DFT results

| Formula | Symmetry | Theory | Total magnetic moment per atom [μB/atom] |
|---|---|---|---|
| La$_{14}$YMg | Amm2 | r2SCAN | 0.03 |
| V$_{4}$GaAsN$_{2}$ | P-6m2 | r2SCAN | 0.05 |
| C$_{2}$H$_{8}$Cl$_{2}$N$_{4}$NiS$_{2}$ | Cc | r2SCAN+rVV10 | 0.11 |
| CaAgPdF$_{6}$ | C2/c | r2SCAN | 0.00 |
| K$_{3}$Sc$_{3}$NpS$_{8}$ | R-3m | r2SCAN+rVV10 | 0.00 |
| Y$_{2}$ScMg$_{6}$ | P6/mmm | r2SCAN | 0.02 |
| Pd$_{2}$NiAl | Fmmm | r2SCAN | 0.00 |
| CaLa$_{2}$CoO$_{6}$ | P2$_{1}$/c | r2SCAN+U | 0.10 |
| Ra3MnN3 | P63/m | r2SCAN+rVV10 | 0.00 |
| TaFe$_{4}$Ir | F-43m | r2SCAN | 1.65 |
| La2NiPdO6 | C2/m | r2SCAN+U | 0.00 |
| CsRb2Cu2Cl6 | C2/m | r2SCAN+U+rVV10 | 0.09 |
| Li$_{2}$Ag$_{3}$NpS$_{6}$ | C2/m | r2SCAN | 0.00 |
| LaCrB4 | Pbam, No. 55 | r2SCAN | 0.00 |
| VCoRhIr | Pmmm | r2SCAN | 0.00 |
| Sr$_{2}$Ca$_{3}$Ga$_{2}$ | C2/m | r2SCAN | 0.00 |